Simulation summary

## YZrPSe (R3m), neutral Se self-interstitial (Seᵢ), 28-atom simulation cell
BLYP results
near-Fermi-level density of states (DOS, window half-width ≈ 0.4 eV): 0.368 states/eV per atom

## V₃Pd₄ (Cmmm), Zn substituting for Pd (Zn_Pd) (15-fold site), 1 of 16 replaced
r²SCAN+SOC results
near-Fermi-level density of states (DOS, window half-width ≈ 0.4 eV): 0.804 states/eV per atom

## ordered Sr₀.₅Ca₀.₅ZnSi (P3̄m1), neutral Si self-interstitial (Siᵢ), 24-atom simulation cell
HSE12s results
near-Fermi-level density of states (DOS, window half-width ≈ 0.4 eV): 0.279 states/eV per atom

## CaMo₂O₄ (Cmcm)
r²SCAN+D3(BJ) results
near-Fermi-level density of states (DOS, window half-width ≈ 0.4 eV): 0.279 states/eV per atom

## HfTi₂MoN₄ (P2/m)
r2SCAN results
near-Fermi-level density of states (DOS, window half-width ≈ 0.4 eV): 0.446 states/eV per atom

## Fe₂Pd₉Bi (P4/mmm), Pt substituting for Pd (Pt_Pd) (site 2 of 4), 1 of 18 replaced
r2SCAN results
near-Fermi-level density of states (DOS, window half-width ≈ 0.4 eV): 0.678 states/eV per atom
spin polarisation in the vicinity of the Fermi level: -41.19 %
net spin magnetic moment per cell: 18.79 μB
highest spin moment of any atom: 3.550 μB

## ordered WSnTe₂.₅S₁.₅ (P1)
rVV10 results
near-Fermi-level density of states (DOS, window half-width ≈ 0.4 eV): 0.507 states/eV per atom
G_Hill: 10.16 GPa
modulus of elasticity (Hill average): 27.09 GPa
largest normal-mode wavenumber at the simulation cell's Brillouin-zone center: 325.6 1/cm
alloy formation enthalpy from the Cm parent compounds WSnTe₄ and WSnS₄: -10.27 meV per atom
polycrystalline Poisson's ratio ν (Hill average): 0.333

## Ta₂Co (I4/mcm), Cd substituting for Co (Cd_Co), 1 of 8 replaced
HSE06 results
near-Fermi-level density of states (DOS, window half-width ≈ 0.4 eV): 0.613 states/eV per atom

## Ta₂Nb₂CN₃ (P3̄m1)
r2SCAN results
near-Fermi-level density of states (DOS, window half-width ≈ 0.4 eV): 0.359 states/eV per atom

## LaY₅As₅P (Cm)
BEEF-vdW results
near-Fermi-level density of states (DOS, window half-width ≈ 0.4 eV): 0.120 states/eV per atom

## Y₃Ru₂Ni (P4/mmm)
LDA results
near-Fermi-level density of states (DOS, window half-width ≈ 0.4 eV): 0.579 states/eV per atom

## TaSnPtS₆ (P1), vanadium substituting for Ta, 1 of 4 replaced
SOGGA results
remark: doubtful: the cells may differ in a second way, such as a distortion that only some of them made, so their differences needn't come from the stated change
near-Fermi-level density of states (DOS, window half-width ≈ 0.4 eV): 0.268 states/eV per atom